Computed values

* reaction MoH2Cp2(g) + 2 CH3CH(CH3)OH(g) → Mo(s) + 2 cyclo[CH2CH2CH2CHCH](g) + 2 CH3C(CH3)O(g): r2SCAN+rVV10//rev-vdW-DF2 (remark: this method missed its lab check, putting depositions too far uphill) electronic reaction energy -0.61 eV, reaction free energy with each gas at 1 bar (200 °C) -1.56 eV, reaction free energy with each gas at 1 bar (300 °C) -1.77 eV, reaction free energy with each gas at 1 bar (400 °C) -1.98 eV